{"compound": "Ge3N8Si3", "space_group": "R-3m", "method": "PET-OMat-S (machine-learned potential)", "ΔEf [eV/atom]": -0.4}
{"compound": "HfO4W", "space_group": "Cmmm", "method": "r²SCAN", "remark": "doubtful: it includes the strain energy of another functional's geometry", "ΔEf [eV/atom]": -2.7}
{"compound": "Cd2Hg2S3Se", "space_group": "P3m1", "method": "PBEsol", "ΔEf [eV/atom]": -0.4}
{"compound": "Na2RuO3", "space_group": "C2/m", "method": "PBEsol", "ΔEf [eV/atom]": -1.4}
{"compound": "Ge4NiPd", "space_group": "R-3m", "method": "r²SCAN", "ΔEf [eV/atom]": -0.1}
{"compound": "NbO4Zr", "space_group": "P-4m2", "method": "PBE", "remark": "doubtful: it includes the strain energy of another functional's geometry", "ΔEf [eV/atom]": -2.8}
{"compound": "Re4Se3Te5", "space_group": "Pm", "method": "rev-vdW-DF2", "ΔEf [eV/atom]": 0.1}
{"compound": "CaMgS2", "space_group": "R-3m", "method": "PBEsol", "ΔEf [eV/atom]": -1.8}
{"compound": "Mo2S3Se", "space_group": "P3m1", "method": "PBE+D3(BJ)", "ΔEf [eV/atom]": -0.9}
{"compound": "ZrMoN2", "space_group": "P4/mmm", "method": "PET-OMat-S (machine-learned potential)", "ΔEf [eV/atom]": -1.0}
{"compound": "InGa3Al2P6", "space_group": "P3m1", "method": "r²SCAN", "remark": "doubtful: it includes the strain energy of another functional's geometry", "ΔEf [eV/atom]": -0.5}
{"compound": "O4SiSn", "space_group": "F-43m", "method": "PBE", "ΔEf [eV/atom]": -1.8}
{"compound": "AuInSb2", "space_group": "C2/m", "method": "MACE-MPA-0 (machine-learned potential)", "ΔEf [eV/atom]": 0.0}
{"compound": "Mg5S2Se2Te", "space_group": "I4mm", "method": "PBE", "remark": "doubtful: it includes the strain energy of another functional's geometry", "ΔEf [eV/atom]": -1.2}
{"compound": "AuGaO2", "space_group": "P4mm", "method": "MACE-MPA-0 (machine-learned potential)", "remark": "doubtful: it includes the strain energy of another functional's geometry", "ΔEf [eV/atom]": -0.5}
{"compound": "Ni2PdTb2", "space_group": "P4/mbm", "method": "PBE", "ΔEf [eV/atom]": -0.6}
{"compound": "HgSe2Zn", "space_group": "P3m1", "method": "PBE", "ΔEf [eV/atom]": -0.4}
{"compound": "AlAs3B2", "space_group": "P3m1", "method": "MACE-MPA-0 (machine-learned potential)", "ΔEf [eV/atom]": 0.0}
{"compound": "BaLaLiO6Te", "space_group": "F-43m", "method": "PBE", "remark": "doubtful", "ΔEf [eV/atom]": -2.3}
{"compound": "NbMoSSe3", "space_group": "P3m1", "method": "r²SCAN", "remark": "doubtful: it includes the strain energy of another functional's geometry", "ΔEf [eV/atom]": -0.9}
{"compound": "H3Mg3P", "space_group": "Pm-3m", "method": "PBEsol", "ΔEf [eV/atom]": -0.1}
{"compound": "cubic SrZrO3", "space_group": "Pm-3m", "method": "PBEsol", "ΔEf [eV/atom]": -3.4, "lab value": "SrZrO3 (Pnma): formation enthalpy -422.6 kcal/mol (298 K)"}
{"compound": "Ag2NbO6Ta", "space_group": "R-3", "method": "PBE", "remark": "doubtful: it includes the strain energy of another functional's geometry", "ΔEf [eV/atom]": -1.9}
{"compound": "AlLaMgO4", "space_group": "I4mm", "method": "SCAN", "ΔEf [eV/atom]": -2.8}